Calculated properties

[r²SCAN+rVV10] a free-standing (001) film of 6 cation layers cut from non-polar orthorhombic (Pbcn) ZrO2, indexed on a 5.0 × 5.6 × 5.2 Å cell, with 1 H2O taken up on each face per 28 Å² cell (remark: not checked against measurements; the Pbcn crystal isn't quite a minimum; it may have no barrier to the lower form; sensitive to the arrangement of H; only metastable; the k-mesh can miss a band edge): χ (mean of both faces) = 1.89 eV
[one-shot HSE06 on r²SCAN+rVV10 orbitals and geometries] freestanding (011)-oriented Hf0.5Zr0.5O2 thin film 8 cation layers thick, cut from the ferroelectric orthorhombic Pca2_1 phase, polar axis c, Hf and Zr in alternate planes, with 4 H2O taken up on each face and 1 × (H⁺ taken off on the positive face and H⁺ added on the negative face) per 37 Å² cell (remark: not checked against measurements; some molecules are loosely bound and turn easily; sensitive to the arrangement of H; the k-mesh can miss a band edge): electron affinity (EA) on the face with positive polarisation charge = 1.44 eV, depth of the conduction band minimum below the vacuum level of the negative polar face = 1.25 eV